Calculated properties

Calculations on O-doped layered hexagonal Al0.83Sc0.17N, held flat, with O on 6.25% of anion sites and 2.08% of cation sites vacant for compensation (stress-free, one quasi-random Al39Sc8N45O3 cell) with HSE06 on r²SCAN+rVV10 geometries (remark: not checked against measurements) yield a ΔE relative to wurtzite of 133.6 meV per formula unit.

With CCSD(T)//ωB97X-D3(BJ), we obtain for the gas-phase dissociative electron attachment e⁻ + TeH(SMe) → TeH + SMe⁻ (remark: not checked against measurements) a thermodynamic threshold (T = 0 K) of 0.22 eV.

Calculations on an Ag(Si) center in beta-Si3N4 (net spin 1 μB at charge -2 and 0 μB at charge -3) with DD-r²SCAN (remark: such barriers missed their lab check, and real ones can be far lower) yield a Marcus barrier for electron capture in charge state -2 of 2.39 eV.

Calculations on an O atom (bonded to 1 In and 2 Ga; 3.10 Å from the defect) at an O vacancy holding two H (charge +2; as one H on metal and a hydroxyl; the missing O was bonded to 1 In, 1 Ga and 1 Zn; nearest metals Zn at 1.9 Å, Ga at 2.0 Å, In at 2.5 Å, Ga at 2.7 Å and Ga at 3.1 Å) in InGaZnO4 (amorphous) with r²SCAN (remark: such values missed their lab check; a learned potential made the glass) yield a ¹⁷O quadrupole coupling C_Q (eQV_zz/h) of 3.11 MHz and a quadrupolar asymmetry parameter ηQ of 0.69.